crystal; space group; system; functional; remark; result
TiN; Fm-3m; Mn on Ti's site at the coherent twin boundary through the cations on (111); r²SCAN; -; "net atomic charge of Mn from Bader analysis, site nearest the fault plane 1.17 e; d_min(Mn–X) at the site nearest the fault plane, X = any neighboring atom 2.213 Å; Bader charge of Mn far from the fault 1.35 e; shortest bond length of Mn in the bulk-like region away from the fault 2.15 Å; V_rel (far from the fault) 1.0 Å3"
(101)-oriented α-cristobalite SiO2 with a single-silanol surface concentration of 4.9 × 10¹⁴ cm⁻²; -; "Mn atom (in HMnS; bonded to S, and to 2 O of the surface) of the adsorbed product of the step O-Mn(EtCp)* + H2S → O-Mn(SH)* + EtCpH (earlier: Mn(EtCp)2 binds at O-H and loses EtCp as EtCpH), surface coverage 0.61 nm⁻²"; r2SCAN on r2SCAN+rVV10 geometries; "the product may have lower forms; less sure, as electrons probably drifted into a level that the hole pulls down"; "net Bader charge of the core-ionized manganese atom, core-hole charge included 1.54 e; Mn local magnetic moment (spin part, with core hole) 3.73 Bohr magnetons; ΔN_Bader of the adsorbate (core-hole state minus ground state, overestimates charge transfer) 0.42"
hexagonal vanadium mononitride; No. 187; Mn diffusing by the vacancy mechanism, substituting for V, as a complex with a vacant V site; r²SCAN; -; "Bader charge on Mn in the most stable configuration 1.20 e; magnetic moment of the manganese atom in the minimum-energy configuration 2.64 Bohr magnetons; ΔV_rel (ground state) -1.2 Å3; shortest Mn–N interatomic distance in the most stable configuration 1.95 Å"
cubic nickel disilicide; No. 225; Mn_{Ni}; r²SCAN; -; "QTAIM atomic charge q(Mn) -0.43 e; local magnetic moment on Mn 0 Bohr magnetons; closest Mn-Si contact 2.30 Å"
hexagonal tantalum mononitride; No. 189; Mn diffusing by the vacancy mechanism, substituting for Ta, as a complex with a vacant Ta site; r²SCAN; -; "net Bader charge of the Mn atom in the transition state 1.27 e; transition-state manganese magnetic moment 3.85 Bohr magnetons; saddle-point relaxation volume 0.2 Å3; minimum Mn-N distance at the transition state 2.05 Å"
W; Pm-3n; Mn migration by the interstitial mechanism; r²SCAN; -; "Bader charge on Mn in the most stable configuration -0.49 e; magnetic moment of the manganese atom in the minimum-energy configuration 0 Bohr magnetons; ΔV_rel (ground state) 15.5 Å3; shortest Mn–W interatomic distance in the most stable configuration 2.22 Å"
ScAl; Pm-3m; Mn migration by the vacancy mechanism, on Sc's site, paired with a vacancy of Sc; r²SCAN; -; "net Bader charge of the Mn atom in the transition state -0.20 e; transition-state manganese magnetic moment 3.72 Bohr magnetons; saddle-point relaxation volume -9.5 Å3; minimum Mn-Al distance at the transition state 2.73 Å; minimum Mn-Sc distance at the transition state 3.14 Å"